substrate-free HfO₂ film 12 cation layers thick, cut parallel to the (110) plane of the cubic Fm-3m crystal, uncovered surfaces, symmetry kept fixed by r2SCAN+rVV10 (remark: not checked against measurements; keeps its phase only while its symmetry is held) => surface stress component parallel to the 5.04 Å lattice vector (positive = tensile) -2.61 N/m, surface stress in the in-plane direction orthogonal to the 5.04 Å edge of the surface cell (positive values tensile) 6.43 N/m, shear surface stress abs(f12) (axis 1 along the 5.04 Å lattice vector) 0.03 N/m
slab model of the orthorhombic Pca21 Hf₀.₅Zr₀.₅O₂ (001) surface (free-standing, 6 cation layers), c as the polar axis, Hf and Zr alternating plane by plane, 26 Å² slab cell carrying 1 added Cl⁻ on its positive face and the same number of added H⁺ on its negative face by r2SCAN+rVV10 (remark: not checked against measurements) => surface stress component parallel to the 5.04 Å lattice vector (positive = tensile) 0.92 N/m, surface stress in the in-plane direction orthogonal to the 5.04 Å edge of the surface cell (positive values tensile) -1.63 N/m, shear surface stress abs(f12) (axis 1 along the 5.04 Å lattice vector) 0.94 N/m